First-principles data

[HSE06+D3(BJ)] Al2 Ge1 Mg1 O6 in P-3m1: theoretical band gap E_g = 1.6 eV
[HSE06+D3] C18H22Al2O4Se2 in P-1, at 1 gigapascals: theoretical lowest direct band-gap energy E_dir = 4.779 eV
[PBEsol] Ge1 Hf4 In1 in Cmmm: density of states within about 0.2 eV of the Fermi energy = 0.577 states/eV per atom
[PET-OMAD-S (machine-learned potential)] CdScPS in R3m: volume = 25 Å³/atom
[PBEsol] Ag1 Au2 Sn1 in R3m (remark: doubtful): mean carrier speed at the Fermi energy = 10.16 10⁵ m/s
[rev-vdW-DF2+SOC] CdI2-type VTe2: density of states within about 0.2 eV of the Fermi energy = 0.749 states/eV per atom, largest local magnetic moment (spin contribution) = 0.809 μ_B, highest atom-resolved orbital moment m_L in absolute value = 0.011 μ_B
[LDA] Co3 Mn5 Ni1 Pt1 in P4mm: net spin moment = 2.1 μ_B/atom
[GFN1-xTB (tight binding)] C5 S1 Ti6 in C2/m, at 3 gigapascals: volume = 11 Å³/atom
[r2SCAN] Al5 As5 B2 P2 in R3m, (0001)-plane biaxial strain: +3%, cell clamped out of plane: average distance from each atom to its closest neighbor = 2.314 Å, shortest P–neighbor distance in the first coordination shell = 2.338 Å, longest center-to-vertex distance in the P coordination polyhedron = 2.394 Å
[r2SCAN] Ga1 Si3 Sr4 in Pmm2, -0.5% [001] uniaxial strain: volume = 28 Å³/atom
[HSE06] Br2 Hf1 I4 In2 in C2/m, under biaxial strain of +1.5% in the (100) plane: CBM effective mass = 1.07 m0
[r2SCAN] Ag1 Cu2 Fr1 S2 in C2/m, C2/m ordered phase, 67% dissimilar pairs: lattice parameter a = 9.882 Å, lattice parameter b = 5.355 Å, length of lattice vector c = 6.721 Å, mass density = 4.876 g/cm³, average distance from each atom to its closest neighbor = 2.446 Å